DFT results

Calculations on a (100) slab of ZrTaN3 (space group #62) (11.4 Å film) with HISS+SOC yield a calculated direct band gap of 1.526 eV.

Calculations on Cd substituting for In (site 3 of 3) in In3Ga3AlP7 (space group R3m) (1 in 9) with r2SCAN+D4 (remark: doubtful) yield a net spin magnetisation per cell of 0.001 μB and a max. atomic spin moment ms of 0.000 μB.

Calculations on Mg10NiRh11P2 (space group Cm) with mBEEF yield a DOS within ~0.4 eV of EF of 0.306 states/eV per atom.

With LDA, we obtain for a (100) slab of Bi2CuO4 (space group #139) (3.9 Å film) (remark: doubtful: it includes the strain energy of another functional's geometry) a specific surface energy of 1.0 J m-2.

With LDA, we obtain for a (11-20) slab of LaIrAl2 (space group #160) (4.4 Å film) a DOS within ~0.2 eV of EF of 0.809 states/eV per atom.

Calculations on v_As^{0} (site 1 of 2) in Ga6AlP5As2 (space group #8) (42-atom cell) with r²SCAN yield a calculated width of the largest electronic gap close to EF of 0.763 eV and a calculated electronic gap between occupied and empty levels of 0.235 eV.

With r²SCAN, we obtain for Ca_Zr in ZrO2 (space group #29) (1 in 8) a net spin magnetisation per cell of 2 μB and a max. atomic spin moment ms of 0.488 μB.

With r²SCAN, we obtain for a neutral Ge vacancy (site 2 of 5) in Sn5Ge5Si6 (space group P1) (32-atom cell) a calculated electronic gap between occupied and empty levels of 0.000 eV.

Calculations on AlIn3O4 (space group #38) with SG4 (remark: doubtful) yield a hole conductivity effective mass (directional harmonic mean) of 0.312 m₀.

Calculations on Y2FeAl4Ga2 (space group #139) with HSE06 yield a DOS within ~0.4 eV of EF of 0.268 states/eV per atom, a spin polarization ratio near the Fermi energy of -14.73 % and a max. atomic spin moment ms of 2.702 μB.

Calculations on Co3Ag (space group P-6m2) with PBEsol yield an incompressibility of 191 GPa.

With HSE06, we obtain for Zr2CrZn (space group #123) a DOS within ~0.2 eV of EF of 0.796 states/eV per atom and an average electron speed at the Fermi level of 3.827 10⁵ m/s.

With N12, we obtain for Te_S (next to 3 Zr) in a sheet of HfZr3S8 (1 in 24) an ionization energy of 6.0 eV.

With rev-vdW-DF2, we obtain for PtSeS (space group P3m1) an average volume per atom of 19 Å³ per atom.

With HSEsol, we obtain for Zn5CdSnO8 (space group #71) a calculated band gap of 2.0 eV.

Calculations on P_S in NaCNS (space group #62) (1 in 8) with SevenNet-l3i5 (machine-learned potential) yield a substitution energy E_sub of 1.6 eV.

Calculations on a neutral Ba vacancy in BaCu2S2 (space group Pnma) (40-atom cell, from the pure elements) with r²SCAN yield an E_form of 4.5 eV.

Calculations on MnFe6Ge6 (space group #191) with MACE-MPA-0 (machine-learned potential) yield a heat of formation of -0.1 eV/atom.

With HSE06, we obtain for a film, in (11-20) orientation, of In4P3As (about 10 Å thick ({110} on the underlying cubic axes), with N for the outermost As) a calculated direct band gap of 1.474 eV.

With HSEsol+SOC, we obtain for a (110) slab of WIr2Ga (space group #123) (4.0 Å film) a DOS within ~0.2 eV of EF of 0.684 states/eV per atom.

Calculations on MgZr3Co4 (space group #12) with PBEsol+DMFT yield a largest screened d-shell local moment in the paramagnetic phase of 0.531 μB, a largest instantaneous d-shell moment m_inst of 1.499 μB and a quasiparticle mass enhancement of 1.796.

Calculations on a sheet of Ge2PtS2Te2 (space group C2/m) (1 layer) with r2SCAN+D3(BJ) yield an E_vac − E_CBM of 4.9 eV.

Calculations on Hf_V (next to 3 Ge and 7 Si) in V2Mo2Ge3Si5 (space group #38) (1 in 6) with PBEsol yield a DOS within ~0.4 eV of EF of 0.343 states/eV per atom.

With HISS, we obtain for Ge_Ga (site 1 of 3) in MnGa (space group #166) (1 in 13) a DOS within ~0.4 eV of EF of 0.407 states/eV per atom, a spin polarization ratio near the Fermi energy of -33.80 %, a net spin magnetisation per cell of 46.59 μB and a max. atomic spin moment ms of 3.876 μB.